Calculated properties

MgInBi [Pnma, no. 62], neutral In-on-Bi antisite defect (In_{Bi}), 24 atoms per supercell
functional: v2-sregTM
density of states within about 0.4 eV of the Fermi level: 0.345 states/eV per atom

A15 Mo₃Pt [Pm-3n, no. 223]
functional: DFT-LDA
density of states within about 0.4 eV of the Fermi level: 1.021 states/eV per atom

Mo2Ru3Ni3 [P-6m2], Ag substituting for Ru, 1 in 9
functional: MS0
density of states within about 0.4 eV of the Fermi level: 0.793 states/eV per atom

RuIr₆Ni [P4/mmm, no. 123], neutral Ru-on-Ni antisite defect (Ru_{Ni}), 32 atoms per supercell
functional: optPBE-vdW
density of states within about 0.4 eV of the Fermi level: 1.011 states/eV per atom

La3RhIn4 [Im-3m]
functional: HISS
density of states within about 0.4 eV of the Fermi level: 0.804 states/eV per atom

In₇N₃P₃As [Cm, no. 8]
functional: OFR2
density of states within about 0.4 eV of the Fermi level: 0.049 states/eV per atom

PtCu₃ [Pm-3m, no. 221], Al-for-Cu substitution (Al_{Cu}), 1 out of 24
functional: HSE06 hybrid DFT
density of states within about 0.4 eV of the Fermi level: 0.191 states/eV per atom

BaCaGa₂Si₂ [P6₃/mmc, no. 194]
functional: HSEsol
density of states within about 0.4 eV of the Fermi level: 0.336 states/eV per atom

Ge₁₀Si₅C [P1, no. 1], neutral missing Ge atom (V_{Ge}) (site 10 of 10), 32 atoms per supercell
functional: r2SCAN+SOC
remark: doubtful: the average over energy may be far from the value at the Fermi level itself, and can even change the other way
density of states within about 0.4 eV of the Fermi level: 0.088 states/eV per atom

Ta2NbCN2 [Cm], neutral C vacancy (next to 6 Ta), 36-atom cell
functional: r2SCAN meta-GGA
density of states within about 0.4 eV of the Fermi level: 0.361 states/eV per atom

HfTa₂Nb₂ [R-3m, no. 166], neutral Ta-on-Hf antisite defect (Ta_{Hf}), 35 atoms per supercell
functional: DFT (PBEsol)
density of states within about 0.4 eV of the Fermi level: 1.361 states/eV per atom

CaZnSi [P63/mmc]
functional: HISS
density of states within about 0.4 eV of the Fermi level: 0.152 states/eV per atom

Ir₂AuZn₃ [P4/mmm, no. 123], Al-for-Zn substitution (Al_{Zn}) (next to 4 Au, 4 Ir and 6 Zn), 1 out of 12
functional: optB86b-vdW
remark: doubtful
density of states within about 0.4 eV of the Fermi level: 0.288 states/eV per atom

Sc₂IrCo [Fm-3m, no. 225], neutral missing Sc atom (V_{Sc}), 32 atoms per supercell
functional: r2SCAN+rVV10
density of states within about 0.4 eV of the Fermi level: 0.532 states/eV per atom
spin polarisation near the Fermi level: -36.45 %
largest spin moment on one atom: 1.350 μB

VWMoRu [F-43m, no. 216], Cr-for-vanadium substitution (Cr_{V}), 1 out of 8
functional: DFT (PBEsol)
density of states within about 0.4 eV of the Fermi level: 0.984 states/eV per atom
spin polarisation near the Fermi level: 7.73 %
net spin moment of the cell: 2.467 μB
largest spin moment on one atom: 2.048 μB

Zr₃Ti₂C₄N [Imm2, no. 44]
functional: DFT (PBEsol)
density of states within about 0.4 eV of the Fermi level: 0.202 states/eV per atom
energy of mixing from Ti5C4N and Zr5C4N in the Immm structure: 72.82 meV/atom